Simulation summary

orthorhombic PtSi (Pnma, #62), (100) surface plane, 11.2 Å thin film
functional: DFT (PBEsol)
mean distance to the nearest neighbour: 2.397 Å
distance between the film's outermost nuclei: 10.16 Å
shortest distance between two atoms: 2.351 Å

Ge$_{2}$Si (P3m1, #156), (11$\bar{2}$0) surface plane, slab thickness 4.0 Å, H-passivated
functional: DFT (r2SCAN)
ionization energy: 5.12 eV